{"compound": "PbMg₃Se₂Te₂", "space_group": "Cm", "system": "lattice fixed to that of PbCd₃Se₂Te₂", "method": "HSE06@PBE", "calculated minimum direct energy gap [eV]": 2.696}
{"compound": "Eu₅Cd₂Zn₃", "space_group": "P4/mmm", "method": "PBE+U", "V/N [Å^3/atom]": 30}
{"compound": "Ba₃CdTa₂O₉ (barium cadmium tantalate)", "space_group": "P3̄m1", "system": "biaxial ε∥ = +0.75%, (0001) plane", "method": "PBE", "total energy per atom referenced to zero strain [meV per atom]": 1.122, "⟨σ∥⟩ (tension positive) [GPa]": 1.769}
{"compound": "Hf₂ZrTiO₈", "space_group": "I4̄2m", "system": "+2% strain applied along the [110] axis", "method": "PBEsol", "remark": "doubtful: the result may have an error that comes from the set-up or the analysis", "effective mass of electrons [m_0]": 2.76}
{"compound": "HfSnS₂Se₂", "system": "2D sheet", "method": "HSE06", "calculated minimum direct energy gap [eV]": 0.895}
{"compound": "VSe2", "system": "sheet", "method": "CHGNet 0.3.0 (machine-learned potential)", "average in-plane Young's modulus Y2D [N/m]": 21.47}
{"compound": "W₄SSe₇", "space_group": "P3m1", "system": "biaxial ε∥ = -1%, (0001) plane", "method": "PBE+D3(BJ)", "(0001) out-of-plane strain [%]": 0.400}
{"compound": "Pb2MgS2Se", "space_group": "P3m1", "method": "revPBE", "calculated band gap [eV]": 0.7}